First-principles data

Calculations on MgCdZn<sub>2</sub>Si<sub>2</sub>O<sub>8</sub> (Pm, #6) with r2SCAN yield a m<sub>e</sub>* of 0.34 m_0. With r2SCAN+SOC, we obtain for platinum (P6<sub>3</sub>/mmc, #194) a density of states within about 0.4 eV of the Fermi energy of 1.381 states/eV per atom. With AM05, we obtain for Pt substituting for Ge in kesterite Cu2ZnGeS4 (I-4) (1 in 4) (remark: doubtful: it includes the strain energy of another functional's geometry) a substitution energy E<sub>sub</sub> of 1.65 eV. Calculations on chalcopyrite cadmium silicon diarsenide (I-42d, #122) with r2SCAN yield a unit cell dimension a of 5.918 angstrom and a c of 10.94 angstrom. Experimentally, it has a = 5.884, c = 10.882 Å (chalcopyrite, 298 K). Calculations on neutral C at an interstitial site in Ba<sub>8</sub>Sr<sub>6</sub>Ir (R-3, #148) (30-atom cell) with r2SCAN+SOC yield a density of states within about 0.4 eV of the Fermi energy of 1.140 states/eV per atom. With HSE06, we obtain for the (100) surface of Cd3SnSe4 (I-42m) (6.2 Å film) an EA of 4.61 eV. With HSE06+D3(BJ), we obtain for a Ta-on-Nb substitution (site 1 of 2) in Hf<sub>2</sub>ZrNb<sub>2</sub>S<sub>10</sub> (P3m1, #156) (1 in 6) a density of states within about 0.4 eV of the Fermi energy of 0.252 states/eV per atom. Calculations on Ti<sub>2</sub>V<sub>2</sub>CN<sub>3</sub> (R-3m, #166) with PBEsol+DMFT yield a maximum PM-phase persistent d-shell moment of 0.667 μ_B, a largest unscreened (instantaneous) d-shell local moment of 1.881 μ_B and an effective mass enhancement of 1.737. With LDA, we obtain for SrCF (010) (C2/m, #12) (10.2 Å film) an EA of 1.36 eV. Calculations on Sc<sub>6</sub>MnAs<sub>2</sub> (10-10) (P-62m, #189) (6.2 Å film) with r2SCAN+rVV10 yield a work function Φ of 3.11 eV. Calculations on TiNiGe<sub>2</sub> (101) (P4/nmm, #129) (10.1 Å film) with r2SCAN yield a ⟨d<sub>NN</sub>⟩ of 2.462 angstrom, a film thickness measured between the outermost atomic centers of 9.709 angstrom and a minimum atomic pair distance r<sub>min</sub> of 2.239 angstrom. With r2SCAN50, we obtain for a Mg-on-Cd substitution (site 1 of 2) in Cd<sub>2</sub>Zn<sub>5</sub>S<sub>7</sub> (Cm, #8) (1 in 4) a theoretical largest energy gap near the Fermi level of 5.688 eV and a theoretical energy separation between the highest filled and lowest empty states of 5.688 eV.